First-principles data

Q: What does r²SCAN give for Ti2In [I4/mmm, No. 139]?
A: The incompressibility is 106 GPa.

Task: estimate the r²SCAN+U result for Ca3V2Si3O12 [Ia-3d, No. 230].
Answer: incompressibility 156 GPa

Task: estimate the r²SCAN+U result for KNiAlF6 [Imma, No. 74].
Answer: incompressibility 59 GPa

Q: What does r²SCAN give for Co2Ge3O8 [Pmn21, No. 31]?
A: The incompressibility is 173 GPa.